* YCoGe₂ (#63): RPBE + Boltzmann transport (remark: the same calculation in r2SCAN missed its lab check) electron mean free path λ along a at 295 K, from the ρλ product and the phonon-limited resistivity 5.47 nm, electron mean free path λ along b at 295 K, from the ρλ product and the phonon-limited resistivity 5.02 nm, electron mean free path λ along c at 295 K, from the ρλ product and the phonon-limited resistivity 5.56 nm, λe along a (current-weighted, T = 295 K) 5.84 nm, current-weighted electron MFP along b at 295 K 5.42 nm, current-weighted electron mean free path along the c axis at 295 K 5.76 nm